First-principles data

With r²SCAN+rVV10, we obtain for BaTiGe3O9 in P-6c2 a ΔE$_f$ of -2.44 eV/atom.
With r²SCAN+rVV10, we obtain for K6HCl3 in R3m a magnetic moment per atom of 0.00 μ_B/atom.
With HSE06 hybrid DFT, we obtain for the cesium rubidium lead bromide CsRbPb$_2$Br$_6$ in I$\bar{4}$2m, no. 121 a theoretical band gap of 2.45 eV.
Calculations on L12 LaPd3 in Pm-3m with DFT (PBEsol) yield a bulk resistivity at room temperature of 7.4 uOhm cm.
With PBEsol, quasi-harmonic to first order, we obtain for the yttrium ruthenium phosphide YRu$_4$P$_{12}$ in Im$\bar{3}$, no. 204 an average linear thermal expansion coefficient from 300 to 1000 K calculated with PBEsol of 8.0 10⁻⁶/K, a direction-averaged linear CTE at 300 K from PBEsol of 7.1 10⁻⁶/K, a PBEsol Grüneisen parameter γ at 300 K of 1.62 and a PBEsol thermal pressure coefficient at 300 K of 3.76 MPa/K.
Calculations on CaSn(BO3)2 in R-3 with HSE06 hybrid DFT yield a ΔE$_f$ of -2.50 eV/atom.
Calculations on Ba2CaMgPb2 in P-4m2 with r2SCAN meta-GGA yield an atomic volume of 36.8 Å^3/atom.
With HSE06 hybrid DFT, we obtain for ZnMoO$_2$Br$_4$ in C2, no. 5 a theoretical band gap of 2.43 eV.
With DD-r²SCANH with spin-orbit coupling, we obtain for Ca$_4$BiO(BO$_3$)$_3$ in Cm, no. 8 a theoretical band gap of 4.91 eV.
With r²SCAN with independent particles and HSE06's gap, at long wavelengths, we obtain for the potassium copper gold arsenide K$_3$CuAu$_2$As$_2$ in C2/m, no. 12 (gap: HSE06, wavelength: 589, thickness: 500) a long-wavelength refractive index (IPA) of 2.83 and a static birefringence Δn (IPA) of 0.349.
Calculations on HfF4 in C2/c with r2SCAN meta-GGA yield a high-frequency dielectric constant ε$_∞$ of 2.61, a wavenumber of the softest optical phonon of 81 cm^-1, a highest zone-centre phonon wavenumber with the longitudinal-optical (LO) correction of 688 cm^-1, a maximum principal refractive index n$_{max}$ of 1.63 and a largest principal Born effective charge of Hf of 5.85 e.
With HSE06 hybrid DFT, we obtain for barium oxide in F$\bar{4}$3m, no. 216 a ΔE$_f$ of -2.50 eV/atom. As measured, BaO (Fm-3m) has a formation enthalpy of -548 kJ/mol (298.15 K).
Calculations on intermetallic MgPt in P4/mmm, no. 123 with DFT (PBEsol) yield an atomic volume of 15.3 Å^3/atom.
Calculations on the copper molybdenum telluride CuMo$_3$Te$_4$ in P$\bar{1}$, no. 2 (compare: mixture) with LDA against the same mixture yield a LDA energy relative to the mixture of competing phases of 61 meV per atom.
Calculations on intermetallic LuYHg$_2$ in Fm$\bar{3}$m, no. 225 with DFT (PBE) yield a ΔE$_f$ of -0.49 eV/atom.
Calculations on YAsTe in I4/mmm, no. 139 with r²SCAN+rVV10, from the Fermi surface yield a ⟨ω$_p$⟩ of 4.46 eV.